First-principles data

Crystal & Symmetry & Case & Theory & Remark & Energy relative to the P-6m2 ordering [meV per atom] \\
\hline
MoSeTe & P3m1 & P3m1 order with 14% unlike pairs & rev-vdW-DF2 & - & -3.272 \\
orthorhombic TaNbC₂ & #44 & - & MACE-MPA-0 (machine-learned potential) & - & -5.052 \\
orthorhombic NiCu & #59 & - & PBE & doubtful: it includes the strain energy of another functional's geometry & 7.455 \\
hexagonal Fe₃SSe₂ & #194 & - & WC & doubtful: it includes the strain energy of another functional's geometry & 0.414 \\
trigonal HfZr₃N₄ & #164 & 12% unlike-species pairs, P-3m1 ordering & WC & doubtful: it includes the strain energy of another functional's geometry & 0.667 \\
HfZrN2 & Fdd2 & - & PBE & doubtful: it includes the strain energy of another functional's geometry & 0.474 \\
hexagonal HfNbP₂ & #186 & - & PET-MAD-S 1.6 (machine-learned potential) & - & 1.016 \\
trigonal Mo₂SSe₃ & #164 & 5% unlike-species pairs, P-3m1 ordering & PBE+D3(BJ) & - & -1.292 \\
trigonal MoSSe & #156 & - & MACE-MPA-0+D3(BJ) (machine-learned potential) & - & -0.341 \\
hexagonal VMo₂N₃ & #194 & - & r2SCAN & doubtful: it includes the strain energy of another functional's geometry & -13.97 \\
orthorhombic HfAl & #74 & - & MACE-MPA-0 (machine-learned potential) & - & -108.8 \\
trigonal Ni₄Bi₃Sb & #164 & 25% unlike-species pairs, P-3m1 ordering & PBE & doubtful: it includes the strain energy of another functional's geometry & 0.153 \\